Calculations on Pt2S3Se [P3m1] with HSE06@PBE yield a calculated smallest direct gap of 1.372 eV.
Calculations on 2H-calcium digermanide with PET-OMat-S (machine-learned potential) yield a shear modulus (Hill average) of 35.40 GPa, a Young's modulus (Hill average) of 85.61 GPa, an energy relative to the R-3m structure of 6.21 meV/atom, a Poisson's ratio (Hill average) of 0.209, a longitudinal speed of sound in a polycrystal of 4.757 km/s and a transverse speed of sound in a polycrystal of 2.885 km/s.